| crystal | space group | system | functional | remark | result | experiment |
|---|---|---|---|---|---|---|
| HfTa2Si6 | C222 | +1.6% biaxial strain in the (010) plane | WC | - | density of states within about 0.2 eV of the Fermi energy 0.226 states/eV per atom | - |
| fcc Ni | - | - | optB86b-vdW | - | density of states within about 0.2 eV of the Fermi energy 1.662 states/eV per atom; average vF 2.806 10⁵ m/s; near-EF spin polarization -79.43 %; GH 96.45 GPa; Young's modulus (Voigt–Reuss–Hill average) 250.9 GPa; C11 288.6 GPa | shear modulus 78 GPa (approximate), Young's modulus 207 GPa (fcc, average), C11 247 GPa (fcc) |
| TaVC2 | P-6m2 | +1% uniaxial strain along [0001] | PBE | - | density of states within about 0.2 eV of the Fermi energy 0.488 states/eV per atom; strain energy 1.022 meV per atom; tension-positive uniaxial stress 3.402 GPa | - |
| GeTaCSn | P3m1 | - | SCAN | - | density of states within about 0.2 eV of the Fermi energy 0.604 states/eV per atom | - |
| RuCoAl2 intermetallic | P2_1 | +3% (100) biaxial strain | LDA | - | density of states within about 0.2 eV of the Fermi energy 0.834 states/eV per atom; strain energy 21.34 meV per atom; half-trace of the in-plane stress tensor (compression negative) 8.624 GPa | - |
| copper iron selenide CuFeSe2 | P3m1 | -1.5% (0001) biaxial strain | LDA | - | density of states within about 0.2 eV of the Fermi energy 1.120 states/eV per atom; average vF 2.050 10⁵ m/s; near-EF spin polarization -37.13 %; highest spin moment of any atom 2.911 μB | - |
| VTiSi2 | Cmmm | +3% uniaxial strain along [001], other dimensions held | PBEsol | - | density of states within about 0.2 eV of the Fermi energy 0.675 states/eV per atom; average vF 3.181 10⁵ m/s; strain energy 9.898 meV per atom; tension-positive uniaxial stress 7.535 GPa | - |
| Pt3Ge3BC | Amm2 | - | LDA | doubtful | density of states within about 0.2 eV of the Fermi energy 0.363 states/eV per atom | - |
| CaMnZn intermetallic | P4/nmm | - | PBEsol | - | density of states within about 0.2 eV of the Fermi energy 0.764 states/eV per atom; near-EF spin polarization -46.84 %; highest spin moment of any atom 3.077 μB | - |
| rhenium molybdenum telluride ReMoTe4 | - | freestanding sheet | PBE | - | density of states within about 0.2 eV of the Fermi energy 0.359 states/eV per atom | - |
| zinc antimonide Zn3Sb2 | Pn-3m | 3 GPa | PBEsol | doubtful | density of states within about 0.2 eV of the Fermi energy 0.256 states/eV per atom | - |
| rock salt LuS | Fm-3m | -2% (110) biaxial strain | PBEsol | doubtful: the k-mesh, or the interpolation on it, may be too coarse | density of states within about 0.2 eV of the Fermi energy 0.382 states/eV per atom; average vF 9.698 10⁵ m/s | - |
| ordered Sn0.5Ge0.25Si0.25 | Pmm2 | +1.5% (100) biaxial strain | r2SCAN | - | density of states within about 0.2 eV of the Fermi energy 0.044 states/eV per atom; strain energy 4.724 meV per atom; half-trace of the in-plane stress tensor (compression negative) 1.849 GPa | - |
| W4Ta3 intermetallic | C2/m | - | PBE | - | density of states within about 0.2 eV of the Fermi energy 0.546 states/eV per atom | - |
| lead hydride PbH4 | Cmcm | using the SnH4 cell parameters | LDA | - | density of states within about 0.2 eV of the Fermi energy 0.142 states/eV per atom | - |
| barium copper lead oxide BaCuPbO4 | I4mm | +2.25% (100) biaxial strain | PBE+U | - | density of states within about 0.2 eV of the Fermi energy 0.431 states/eV per atom | - |